Calculated properties

Ti(C₆H₆)₂/C54-TiSi₂(111) (Si termination, N(CH₃)₂ precoverage 3.9 nm⁻²), 1.82 nm² surface supercell
functional: optB88-vdW//rev-vdW-DF2
remark: the same calculation in rev-vdW-DF2 missed its lab check on clean surfaces; it binds differently on the clean surface
change in adsorption energy from the clean surface (positive if weaker): 0.44 eV

glassy La₂Si₂O₇, reaction Si-O + H2 → Si-H + H-O of one molecule with one Si-O bond, averaged over 3 representative bonds
functional: r²SCAN on r²SCAN+rVV10 geometries
remark: barely checked against measurements; a learned potential made the glass; probably about 0.2 eV too low, to judge by coupled cluster on molecules; the search is unsure in glasses with a metal; at some sites the attacked bond doesn't fully break
transition-state energy (relative to the free gas and the empty glass): 2.64 eV

interstitial H in amorphous In-Sn-Zn oxide (In:Sn:Zn = 1:1:1), 150-atom sample no. 6
functional: HISS
remark: a learned potential made the glass; the activation energy is too high, to judge by measurements on In-Ga-Zn oxides
long-range migration barrier from the deepest site (charge +1): 1.60 eV

Ta substituting for Al at the Σ5 (310)[001] symmetric tilt grain boundary in θ-CuAl2, solute concentration per unit boundary area: 1.1 nm⁻²
functional: DFT (PBEsol)
remark: not checked against measurements; may include another fault beside the boundary
segregation energy from the same sort of site in bulk CuAl2 (negative if bound) (most stable site): -0.34 eV

baddeleyite (zirconia), defect pair of Ti on the Zr site and N on the O site, charge +2, spin 1/2, on the O site with 3 Zr at a mean 2.09 Å, about C1 symmetry, nucleus: Zr with 6 O at 2.05 to 2.27 Å and 1 N at 2.37 Å, 2.37 Å from the atom with the most spin
functional: hybrid DFT (HSE06)
remark: hardly checked against measurements for such a metal; the isotropic part is numerically unsure by about 3 MHz; the isotropic part lacks core polarization
isotropic ⁹¹Zr hyperfine coupling a: 6.56 MHz

cubic scandium oxide [Ia3̄, #206], defect pair of N on the O site and Mg on the Sc site, q = +1, point group C1
functional: HSE06 at r²SCAN's lattice
bond length N-O (at the defect): 1.383 Å
mean distance from Mg to 4 O neighbours (for the defect's Mg): 2.051 Å

amorphous ternary oxide containing indium and gallium in a mole ratio of 3 to 1, In atom (bonded to 5 O; to 6 O without the defect; 2.76 Å from the defect) at interstitial H (charge +1; as a hydroxyl; nearest metals In at 2.7 Å, In at 2.7 Å, In at 2.8 Å, In at 2.9 Å and In at 3.0 Å)
functional: HSE06 on r²SCAN geometries
remark: such values missed their lab check, which had only other elements; a learned potential made the glass; includes a lasting rearrangement of the glass; the sign means little, as η is near 1
quadrupole coupling C_Q of ¹¹⁵In: -238 MHz

amorphous In-Ga-Zn oxide (In:Ga:Zn = 2:1:2), O atom (bonded to 3 In and 1 Zn at 1.94 to 2.28 Å), defect-free, quenched sample 6
functional: r²SCAN with semicore states
remark: such values missed their lab check; a learned potential made the glass
quadrupole coupling C_Q of ¹⁷O: -2.25 MHz

near-interfacial V_O defect containing 2 added H atoms, a-ZrO₂ on a-Al₂O₃, 0.1 Å from interface 1 on the amorphous Al₂O₃ side
functional: HISS
remark: one site in one model; a metastable level in HSE06; a nearby site is lower; a lower state of another sort isn't counted; the same calculation in HSE06 missed its lab check
transition level above valence band of amorphous ZrO2 (+2/+1): 5.06 eV

beta-Ga2O3 [C2/m], S on O's site next to a vacancy of O, on the O site with 3 Ga neighbours at a mean 1.91 Å and the O site with 4 Ga neighbours at a mean 2.01 Å, net spin 1 μB at charge +3 and 0 μB at charge +2
functional: HISS
remark: one charge is never the lowest (negative U); the same atoms are lower as another defect; the pair isn't bound at some charges; such values missed their lab check
vertical emission energy if radiative (electron capture at charge +3): 2.96 eV

amorphous ternary oxide containing indium and zinc in a mole ratio of 1 to 1, O atom (neighbours Zn at 1.91 Å (which has 4 O), In at 2.12 Å (5 O), In at 2.13 Å (6 O), In at 2.52 Å (4 O); 3.52 Å from the defect) at an O vacancy holding one H (charge -1; as H on metal; the missing O was bonded to 3 In; nearest metals In at 2.1 Å, In at 2.2 Å, In at 2.3 Å, Zn at 3.1 Å and Zn at 3.2 Å)
functional: LAK on r²SCAN geometries
remark: such values missed their lab check; a learned potential made the glass; it may ionize in a larger cell; metals trap two of the electrons, and in HSE06 such forms are almost never as stable as charge +1
quadrupole coupling C_Q of ¹⁷O: -2.62 MHz
field-gradient asymmetry η: 0.63

amorphous ternary oxide containing indium and zinc in a mole ratio of 1 to 2, O atom (bonded to 2 In and 2 Zn; 2.97 Å from the defect) at an O vacancy (charge +2; the missing O was bonded to 2 In and 2 Zn; nearest metals Zn at 2.1 Å, Zn at 2.3 Å, In at 2.4 Å, In at 2.4 Å and Zn at 2.8 Å)
functional: LAK on r²SCAN geometries
remark: such values missed their lab check; a learned potential made the glass; includes a lasting rearrangement of the glass
quadrupole coupling C_Q of ¹⁷O: -2.18 MHz